Simulation summary

Al<sub>2</sub>Ba<sub>2</sub>O<sub>5</sub> in Pbca | r2SCAN | thermal-conductivity-weighted median phonon mean free path at room temperature from r2SCAN BTE calculations: 11.0 nm | directionally averaged lattice thermal conductivity κ<sub>l</sub> at room temperature for a monoisotopic composition (Peierls–Boltzmann equation, r2SCAN): 1.65 W m⁻¹ K⁻¹ | four-phonon contribution to the total scattering rate of heat-carrying phonons at room temperature (BTE, r2SCAN): 8.8 %
ZnMnTi2O6 in R3 | r2SCAN | thermal-conductivity-weighted median phonon mean free path at room temperature from r2SCAN BTE calculations: 37.6 nm | four-phonon contribution to the total scattering rate of heat-carrying phonons at room temperature (BTE, r2SCAN): 11.4 %
CrGeLiO<sub>4</sub> in Imma | r2SCAN | thermal-conductivity-weighted median phonon mean free path at room temperature from r2SCAN BTE calculations: 134.5 nm | four-phonon contribution to the total scattering rate of heat-carrying phonons at room temperature (BTE, r2SCAN): 2.0 %
ordered SiTe<sub>0.875</sub>Se<sub>0.125</sub> in R3m | r2SCAN+rVV10 | thermal-conductivity-weighted median phonon mean free path at room temperature from r2SCAN BTE calculations: 32.4 nm | four-phonon contribution to the total scattering rate of heat-carrying phonons at room temperature (BTE, r2SCAN): 6.7 %
MgMnTe<sub>2</sub> in P-4m2 | r2SCAN | thermal-conductivity-weighted median phonon mean free path at room temperature from r2SCAN BTE calculations: 274.9 nm | four-phonon contribution to the total scattering rate of heat-carrying phonons at room temperature (BTE, r2SCAN): 27.7 %
GaAlBi2 in R3m | r2SCAN+rVV10 | thermal-conductivity-weighted median phonon mean free path at room temperature from r2SCAN BTE calculations: 501.3 nm | four-phonon contribution to the total scattering rate of heat-carrying phonons at room temperature (BTE, r2SCAN): 30.6 %
AgCaF<sub>4</sub> in I4/mcm | r2SCAN | thermal-conductivity-weighted median phonon mean free path at room temperature from r2SCAN BTE calculations: 30.6 nm | four-phonon contribution to the total scattering rate of heat-carrying phonons at room temperature (BTE, r2SCAN): 11.0 %
AgCsNpS<sub>3</sub> in Cmcm | r2SCAN+rVV10 | thermal-conductivity-weighted median phonon mean free path at room temperature from r2SCAN BTE calculations: 20.8 nm | four-phonon contribution to the total scattering rate of heat-carrying phonons at room temperature (BTE, r2SCAN): 13.0 %
AgAs<sub>2</sub>In<sub>3</sub>Se<sub>2</sub> in P-4m2 | r2SCAN | thermal-conductivity-weighted median phonon mean free path at room temperature from r2SCAN BTE calculations: 18.2 nm | four-phonon contribution to the total scattering rate of heat-carrying phonons at room temperature (BTE, r2SCAN): 31.2 %
AgGdTe<sub>2</sub> in P-42<sub>1</sub>m | r2SCAN | thermal-conductivity-weighted median phonon mean free path at room temperature from r2SCAN BTE calculations: 25.0 nm | four-phonon contribution to the total scattering rate of heat-carrying phonons at room temperature (BTE, r2SCAN): 12.2 % | r2SCAN lattice thermal conductivity for 50 nm grains normalized to the bulk value at room temperature: 66.1 %
chalcopyrite cadmium tin diarsenide | r2SCAN+rVV10 | thermal-conductivity-weighted median phonon mean free path at room temperature from r2SCAN BTE calculations: 223.2 nm | four-phonon contribution to the total scattering rate of heat-carrying phonons at room temperature (BTE, r2SCAN): 22.5 %
MnSb<sub>2</sub>Se<sub>4</sub> in C2/m | r2SCAN+rVV10 | thermal-conductivity-weighted median phonon mean free path at room temperature from r2SCAN BTE calculations: 12.4 nm | four-phonon contribution to the total scattering rate of heat-carrying phonons at room temperature (BTE, r2SCAN): 8.0 %